DFT results

* neutral complex [Sr(OH)2(H2O)6] in water, distorted square antiprismatic, singlet: B3LYP-D4/C-PCM with no outer waters bond length from Sr to hydroxide 2.488 Å, shortest bond length from Sr to water 2.638 Å, longest bond length from Sr to water 2.882 Å